Calculated properties

β-hydrogen elimination Ru(C2H5)Cp(CO)2* → Ru(C2H4)Cp(CO)2* + H* over Ru(10$\bar{1}$5) precovered with 4.1 C$_2$H$_5$ per nm², periodic surface cell of 1.69 square nanometres; rev-vdW-DF2 (remark: this method missed its lab check on clean surfaces' barriers; any barrier to entering the layer is left out); apparent activation energy relative to the gas-phase reactant -0.92 eV
H loss from adsorbed CH$_3$CH$_2$I to give CH$_3$CHI* and H* on Rh(111) after preadsorption of 1.9 C5H5 per nm², periodic surface cell of 1.57 square nanometres; RPBE//rev-vdW-DF2 (remark: any barrier to entering the layer is left out; only an estimate, as no saddle converged; a reactant or product has no intact minimum; further bonds break past the saddle); apparent activation energy relative to the gas-phase reactant 0.79 eV
Mo((CH$_3$)$_3$CN)2Cl$_2$* → Mo((CH$_3$)$_3$CN)2Cl* + Cl* over Mo(110) at 14.3 preadsorbed Al per nm², periodic surface cell of 1.75 square nanometres; RPBE//rev-vdW-DF2 (remark: the top lies below the separated reactants or products); apparent activation energy relative to the gas-phase reactant -0.19 eV